Computed values

Compound; Space group; Functional; Transverse speed of sound in a polycrystal [km/s]; Elastic Debye temperature [K]; experiment
PbCdK2O4; P2/m, No. 10; HISS+SOC; 2.671; 359.2; -
Cd3SSeTe; Imm2, No. 44; GGA-PBEsol; 1.658; 181.4; -
HgCd2ZnS4; P-42m, No. 111; Stillinger-Weber (force field); 2.458; 284.4; -
Pd3CoMn2Ti3Zr3; Cmm2, No. 35; SevenNet-l3i5 (machine-learned potential); 1.905; 253.8; -
GaB2NP2; P3m1; GGA-PBEsol; 5.766; 834.2; -
Pt3NiCo2Fe2; Fmmm, No. 69; PET-OMat-S (machine-learned potential); 2.688; 376.7; -
rocksalt titanium monocarbide; Fm-3m, No. 225; GGA-PBEsol; 6.095; 934.6; transverse speed of sound 6.1 km/s (ceramic, 96% dense, pulse-echo ultrasonic), Debye temperature 940 K (from elastic constants, per gram-atom of alloy)
FeNi5Te6; R-3; SevenNet-0 (machine-learned potential); 1.184; 152.1; -
TiCsFrCl6; F-43m, No. 216; BEEF-vdW; 1.172; 120.2; -
BaLaZn2In2; P-3m1; HSE12; 2.183; 234.1; -
AlB3P2Sb2; Cmm2; GGA-PBEsol; 3.870; 499.0; -
GaAl5Co2Ti4; I4/mmm, No. 139; PET-OMat-S (machine-learned potential); 4.048; 546.6; -